Formula	Symmetry	Theory	Result
Cs3Bi7Se12	Cm	r2SCAN+rVV10	G 17.7 GPa; Young's modulus 44.9 GPa; Poisson's ratio 0.26; ρ_calc 6.43 g cm⁻³; bulk modulus under hydrostatic loading 31.3 GPa; universal anisotropy factor A_U 0.51
Nb2Cr3Al	R-3m	DFT-r2SCAN	E_form -0.03 eV atom⁻¹
K2CoO2	P21/c	r2SCAN+U	second-order elastic constant C11 44.4 GPa; second-order elastic constant C12 28.8 GPa; second-order elastic constant C13 26.1 GPa; second-order elastic constant C22 57.0 GPa; second-order elastic constant C23 27.2 GPa; second-order elastic constant C33 59.5 GPa
Ca2BiS	R-3m	r2SCAN+rVV10	reflection dip wavelength λ_dip 490 nm; R at the reflectance dip 18 %